DFT results

When Rb2MgI2Cl2 [I4/mmm] is calculated with DFT (r2SCAN) (remark: doubtful: the cell and its end members may not have kept one structure), the energy of mixing from Rb2MgI4 and Rb2MgCl4 in the I4/mmm structure is 81.89 meV/atom.